First-principles data

Calculations on triclinic Au$_{2}$BaSiS$_{3}$Se (#1) (P1 order with 40% unlike pairs) with HSE06 yield an E$_{rel}$ (reference: P1 ordering, 50% unlike pairs) of -0.741 meV atom⁻¹. With r2SCAN+SOC, we obtain for triclinic Al$_{3}$AgCu$_{3}$ (#1) (P1 order with 42% unlike pairs) (remark: doubtful: it includes the strain energy of another functional's geometry) an E$_{rel}$ (reference: P1 ordering, 50% unlike pairs) of 1.360 meV atom⁻¹. Calculations on triclinic In$_{3}$ZnAsSe$_{4}$ (#1) (P1 order with 39% unlike pairs) with HSE06 yield an E$_{rel}$ (reference: P1 ordering, 50% unlike pairs) of 9.996 meV atom⁻¹.